Computed values

Compound; Space group; Method; Remark; Final-state energy for CO dissociation onto adjacent sites (r2SCAN) [eV]
(10-11)-oriented Al3NiHf2 surface; R-3m; r2SCAN; on the Hf side of (10−11), next to Al and Hf; -3.25